First-principles data

Formula & Symmetry & Theory & Ag 4d orbital occupancy per atom & Centroid of the occupied Ag 4d PDOS (E$_F$ = 0) [eV] & Au 5d orbital occupancy per atom & Centroid of the occupied Au 5d PDOS (E$_F$ = 0) [eV] & Ga 4s orbital occupancy per atom & Centroid of the occupied Ga 4s PDOS (E$_F$ = 0) [eV] \\
\hline
Ag-Au-Ga compound Ag$_3$Au$_4$Ga & #139 & DFT (r2SCAN) & 9.9 & -4.72 & 9.7 & -4.55 & 1.5 & -6.37 \\